crystal  space group  theory  result
FrTiBr3  C2/m  r2SCAN+U+rVV10  spacing between the uppermost valence band and the next one of like spin 0.01 eV
Rb2LiCrCl6  #164  r2SCAN+U+rVV10  spacing between the uppermost valence band and the next one of like spin 0.00 eV
Rb2NaPdF6  I4/mmm  DFT-r2SCAN  spacing between the uppermost valence band and the next one of like spin 1.08 eV
BaInF6  P2/c  DFT-r2SCAN  spacing between the uppermost valence band and the next one of like spin 0.00 eV
K2ScPuO4  P2/m  DFT-r2SCAN  spacing between the uppermost valence band and the next one of like spin 0.08 eV
GeVTe6  #12  r2SCAN+rVV10  spacing between the uppermost valence band and the next one of like spin 0.32 eV
MnV4S8  C2/m  DFT-r2SCAN  spacing between the uppermost valence band and the next one of like spin 0.06 eV
AgCu2F6  #14  DFT-r2SCAN  spacing between the uppermost valence band and the next one of like spin 0.00 eV
TlFeAlF6  #5  r2SCAN+U  spacing between the uppermost valence band and the next one of like spin 2.14 eV; depth of the opposite-spin valence-band top below the VBM 1.69 eV
FeO  #15  r2SCAN+U  spacing between the uppermost valence band and the next one of like spin 0.00 eV
C9H11ClCuN6  #31  r2SCAN+rVV10  spacing between the uppermost valence band and the next one of like spin 0.00 eV
KAg2BiF8  #2  DFT-r2SCAN  spacing between the uppermost valence band and the next one of like spin 0.34 eV
Co4Ta2O9  #165  r2SCAN+U  spacing between the uppermost valence band and the next one of like spin 0.00 eV
GdYO2S  P3m1  DFT-r2SCAN  spacing between the uppermost valence band and the next one of like spin 0.00 eV
βII-Li2MnSiO4  -  r2SCAN+U  spacing between the uppermost valence band and the next one of like spin 0.00 eV
CuGa2O4  #141  DFT-r2SCAN  spacing between the uppermost valence band and the next one of like spin 0.00 eV
Mn2Sn3O8  #12  r2SCAN+U  spacing between the uppermost valence band and the next one of like spin 0.70 eV
EuGdCuO4  I4mm  DFT-r2SCAN  spacing between the uppermost valence band and the next one of like spin 0.10 eV
CeMoF6  #149  r2SCAN+U  spacing between the uppermost valence band and the next one of like spin 1.33 eV
C10H15CuN3O4  P-1  r2SCAN+rVV10  spacing between the uppermost valence band and the next one of like spin 0.20 eV
EuGe(PO4)2  C2/m  DFT-r2SCAN  spacing between the uppermost valence band and the next one of like spin 0.00 eV
NiTaO(PO4)2  Pnma  r2SCAN+U  spacing between the uppermost valence band and the next one of like spin 0.12 eV
Mg7NiO8  #123  r2SCAN+U  spacing between the uppermost valence band and the next one of like spin 0.00 eV
In2NbCl6  #14  r2SCAN+rVV10  spacing between the uppermost valence band and the next one of like spin 0.00 eV